First-principles data

| Compound | Space group | Case | Functional | Remark | Result |
|---|---|---|---|---|---|
| Cu₂Hg₀.₇₅Co₀.₂₅GeS₄ | I-42m | random solid solution | r2SCAN meta-GGA | - | mixing enthalpy ΔH_mix 3.4 meV/atom; solid-solution interaction parameter W 0.146 eV per shared site; total spin moment per atom 0.00 μ_B/atom |
| Gd0.75Y0.25TaO4 | C2/c | random alloy | r2SCAN meta-GGA | - | mixing enthalpy ΔH_mix 0.5 meV/atom; solid-solution interaction parameter W 0.017 eV per shared site; total spin moment per atom 0.00 μ_B/atom |
| Mn₀.₅Ca₁.₅SiO₄ | Pnma | random solid solution | r²SCAN+U | - | mixing enthalpy ΔH_mix 8.1 meV/atom; solid-solution interaction parameter W 0.151 eV per shared site; total spin moment per atom 0.00 μ_B/atom; deviation from Vegard's law, (V − V_Vegard)/V_Vegard -0.1 % |
| Gd₀.₆₂₅Y₀.₃₇₅VO₄ | I4₁/amd | random solid solution | r2SCAN meta-GGA | - | mixing enthalpy ΔH_mix 0.6 meV/atom; solid-solution interaction parameter W 0.015 eV per shared site; total spin moment per atom 0.00 μ_B/atom |
| Ni₀.₂₅Mg₀.₇₅TiO₃ | R-3 | random solid solution | r²SCAN+U | - | mixing enthalpy ΔH_mix -1.0 meV/atom; solid-solution interaction parameter W -0.026 eV per shared site; total spin moment per atom 0.00 μ_B/atom |
| Lu₂Ru₁.₅Sn₀.₅O₇ | Fd-3m | random solid solution | r2SCAN meta-GGA | - | mixing enthalpy ΔH_mix 6.5 meV/atom; solid-solution interaction parameter W 0.192 eV per shared site; total spin moment per atom 0.00 μ_B/atom |
| Sr2Co0.5Ca0.5WO6 | P-1 | random alloy | r²SCAN+U | - | mixing enthalpy ΔH_mix 6.3 meV/atom; solid-solution interaction parameter W 0.252 eV per shared site; total spin moment per atom 0.00 μ_B/atom |
| Zr₀.₆₂₅Mn₀.₃₇₅O₂ | P2₁/c | random solid solution | r2SCAN meta-GGA | The cell didn't keep the structure that is given, since its atoms lie 0.29 Å (rms) from their sites, so its values are those of a distorted form | mixing enthalpy ΔH_mix 76.1 meV/atom; solid-solution interaction parameter W 0.974 eV per shared site; total spin moment per atom 0.00 μ_B/atom; deviation from Vegard's law, (V − V_Vegard)/V_Vegard 0.7 % |